{"compound": "zinc at the (11-22)[1-100] symmetric tilt grain boundary in hcp ruthenium", "system": "lowest-energy site, one solute atom per 0.95 nm²", "method": "DFT (r2SCAN)", "shortest Zn-Ru distance from the solute [Å]": 2.63, "net atomic charge of the Zn solute (Bader) [e]": 0.32, "Voronoi volume of the Zn solute [Å^3]": 14.6}